DFT results

collision-limit rate theory on PW6B95-D3(BJ)//ωB97X-D3(BJ) run on vapor-phase conversion of SnCl2 and Ga(CH3)3 into Sn(CH3)Cl and Ga(CH3)2Cl by exchange of ligands (remark: not checked against measurements; no saddle was found, and the real rate may be far lower) finished: base-10 logarithm of an upper limit to the limiting high-pressure rate constant k_∞ in cm³ molecule⁻¹ s⁻¹ at 100 °C = -10.4, base-10 logarithm of an upper limit to the limiting high-pressure rate constant k_∞ in cm³ molecule⁻¹ s⁻¹ at 200 °C = -10.1, base-10 logarithm of an upper limit to the limiting high-pressure rate constant k_∞ in cm³ molecule⁻¹ s⁻¹ at 300 °C = -10.0, base-10 logarithm of an upper limit to the limiting high-pressure rate constant k_∞ in cm³ molecule⁻¹ s⁻¹ at 400 °C = -9.8
optB88-vdW//rev-vdW-DF2 run on MoH adsorbed on Mo/Si-terminated tetragonal MoSi2(110) (remark: the same calculation in rev-vdW-DF2 missed its lab check) finished: energy of formation from Mo(s) and H2(g) = 1.29 eV